Simulation summary

crystal & symmetry & system & functional & density ρ [g/cm3] & E$_{coh}$ [eV atom⁻¹] & expt. \\
\hline
ZnP2O6 & I-42m & no spin & DFT-r2SCAN & 2.21 & 5.00 & ZnP2O6 (amorphous): density 2.88 g/cm³ (melt-quenched glass) \\